First-principles data

When rhombohedral Co<sub>3</sub>Pd<sub>3</sub>Ni (space group R3m, no. 160) is calculated with PET-OMat-S (machine-learned potential), the bulk modulus B is 184 GPa.
We ran PET-MAD-S 1.6 (machine-learned potential) on orthorhombic CdHg<sub>2</sub>SeTe<sub>2</sub> (space group Cmc2<sub>1</sub>, no. 36) and found that its bulk modulus B is 41 GPa.
We ran EAM (force field) on tetragonal FePd<sub>4</sub> (space group I4/m, no. 87) and found that its bulk modulus B is 200 GPa.
We ran PBEsol on K3NbO2S2 (space group Fmm2) and found that its bulk modulus B is 16 GPa.
We ran PBEsol on orthorhombic Mg<sub>2</sub>Pt<sub>3</sub>Al (space group Cmmm, no. 65) and found that its bulk modulus B is 154 GPa.
We ran PET-OMat-S (machine-learned potential) on cubic Sc<sub>4</sub>Hf<sub>4</sub>CoIr<sub>3</sub>Cu<sub>4</sub> (space group P-43m, no. 215) and found that its bulk modulus B is 140 GPa.
We ran PBEsol on orthorhombic BeCd<sub>2</sub>O<sub>3</sub> (space group Cmc2<sub>1</sub>, no. 36) and found that its bulk modulus B is 134 GPa.
When Ag2Cu7 (space group R-3) is calculated with PBEsol, the bulk modulus B is 152 GPa.
When hexagonal TiCu<sub>2</sub> (space group P6<sub>3</sub>/mmc, no. 194) is calculated with EAM (force field), the bulk modulus B is 125 GPa.
We ran r2SCAN on tetragonal Zr<sub>2</sub>MoSi<sub>2</sub> (space group P4/mbm, no. 127) and found that its bulk modulus B is 172 GPa.
We ran PBEsol on rhombohedral Ir<sub>4</sub>Co (space group R-3m, no. 166) and found that its bulk modulus B is 349 GPa.
We ran PBEsol on rhombohedral Ti<sub>2</sub>RhNiSb<sub>2</sub> (space group R3m, no. 160) and found that its bulk modulus B is 147 GPa.
When orthorhombic Zr<sub>6</sub>Ru<sub>5</sub>Pd (space group Immm, no. 71) is calculated with PBEsol, the bulk modulus B is 190 GPa.
When AcBiLi2RbSb (space group C2/m) is calculated with PBEsol, the bulk modulus B is 24 GPa.
We ran PBEsol on monoclinic PbCd<sub>3</sub>SeS<sub>3</sub> (space group Cm, no. 8) and found that its bulk modulus B is 39 GPa.
We ran PBEsol on tetragonal TaMn<sub>3</sub>Ni<sub>12</sub> (space group P4/mmm, no. 123) and found that its bulk modulus B is 212 GPa.
When MoNi2Si2 (space group P4/mbm) is calculated with PBEsol, the bulk modulus B is 231 GPa.
We ran PET-OMat-S (machine-learned potential) on trigonal La<sub>2</sub>Pd<sub>6</sub>Al (space group P-3m1, no. 164) and found that its bulk modulus B is 102 GPa.
We ran SevenNet-0 (machine-learned potential) on orthorhombic FeNi<sub>5</sub>Pt (space group Imm2, no. 44) and found that its bulk modulus B is 235 GPa.
We ran PBEsol on rhombohedral Cu<sub>3</sub>TaSSe<sub>3</sub> (space group R3m, no. 160) and found that its bulk modulus B is 41 GPa.
We ran r2SCAN on bcc elemental sodium and found that its bulk modulus B is 8 GPa. Measurements on it find a bulk modulus of 6.8 GPa (isothermal).
When Zr2NbSe6 (space group C2/m) is calculated with rVV10, the bulk modulus B is 36 GPa.
We ran PBEsol on tetragonal TiMo<sub>8</sub> (space group I4/mmm, no. 139) and found that its bulk modulus B is 259 GPa.
We ran PET-MAD-S 1.6 (machine-learned potential) on CaAl2Se4 (space group I422) and found that its bulk modulus B is 40 GPa.
We ran r2SCAN on hexagonal Cs<sub>6</sub>AgAuO<sub>2</sub> (space group P-6m2, no. 187) and found that its bulk modulus B is 9 GPa.
We ran MACE-MPA-0 (machine-learned potential) on tetragonal Lu<sub>2</sub>NbVO<sub>8</sub> (space group I-4m2, no. 119) and found that its bulk modulus B is 145 GPa.
We ran r2SCAN on Hf2Ni2AlAs (space group I-42d) and found that its bulk modulus B is 146 GPa.
We ran r2SCAN on tetragonal silver aluminium diselenide (space group P-4m2, no. 115) and found that its bulk modulus B is 60 GPa.
When BaRa3Te4 (space group Pm-3m) is calculated with PET-MAD-S 1.6 (machine-learned potential), the bulk modulus B is 25 GPa.
When monoclinic MgHgPb<sub>2</sub>S<sub>2</sub>Se<sub>2</sub> (space group P2/m, no. 10) is calculated with MACE-MPA-0 (machine-learned potential), the bulk modulus B is 44 GPa.
We ran PBEsol on In4GaN5 (space group Imm2) and found that its bulk modulus B is 143 GPa.
When SnGe3C (space group Cm) is calculated with PET-OMAD-S (machine-learned potential), the bulk modulus B is 82 GPa.